DFT results

We ran r²SCAN on monoclinic Cu2SiS3 (Cc, monoclinic) and found that its highest polar longitudinal optical phonon frequency is 578 cm^-1.
When CaLaFeTaO6 (Pc, monoclinic) is calculated with r2SCAN+U and HSE06, the highest polar longitudinal optical phonon frequency is 765 cm^-1.
When Ag3(SO4)F (P-43m, cubic) is calculated with r²SCAN, the highest polar longitudinal optical phonon frequency is 1117 cm^-1.
We ran r²SCAN on Rb6Si10O23 (Amm2, orthorhombic) and found that its highest polar longitudinal optical phonon frequency is 1155 cm^-1.
When calcium magnesium scandium sulfide (CaMgSc4S8) (R3m, rhombohedral) is calculated with r²SCAN, the highest polar longitudinal optical phonon frequency is 412 cm^-1.
When Zn(BF4)2 (zinc tetrafluoroborate) (C2/m, monoclinic) is calculated with r2SCAN and r2SCAN+rVV10, the highest polar longitudinal optical phonon frequency is 1338 cm^-1.
When strontium manganese titanium oxide (Sr2MnTiO6) (Fm-3m, cubic) is calculated with r2SCAN+U and HSE06, the highest polar longitudinal optical phonon frequency is 791 cm^-1.
When KCuO2 (potassium cuprate(III)) (Cmcm, orthorhombic) is calculated with r²SCAN, the highest polar longitudinal optical phonon frequency is 727 cm^-1.
We ran r²SCAN on strontium platinum phosphide (SrPt4P6) (C2/c, monoclinic) and found that its highest polar longitudinal optical phonon frequency is 463 cm^-1.
When Ba4CaCu2O6(CO3) (Amm2, orthorhombic) is calculated with r²SCAN (remark: Its Cu is formally divalent, but has no moment here. Opposed spins weren't tried, and may lie lower and have a far wider gap, so this state and its values may be false), the highest polar longitudinal optical phonon frequency is 1469 cm^-1.
We ran r2SCAN+U and HSE06 on Zn2CoTa2O8 (C2/c) and found that its highest polar longitudinal optical phonon frequency is 847 cm^-1.
We ran r²SCAN on yttrium titanium oxide (Y4Ti3O12) (P-1, triclinic) and found that its highest polar longitudinal optical phonon frequency is 836 cm^-1.
We ran r²SCAN on Ag2GeO3 (silver metagermanate) (P2_12_12_1, orthorhombic) and found that its highest polar longitudinal optical phonon frequency is 815 cm^-1.
When NaLa(CO3)2 (Pmc2_1, orthorhombic) is calculated with r²SCAN, the highest polar longitudinal optical phonon frequency is 1560 cm^-1.
We ran r2SCAN+U and HSE06 on V2SiO4 (Fd-3m, cubic) and found that its highest polar longitudinal optical phonon frequency is 946 cm^-1.
We ran r2SCAN+U and PBEsol+U on MnSn2SbO8 (Cmmm, orthorhombic) and found that its highest polar longitudinal optical phonon frequency is 762 cm^-1.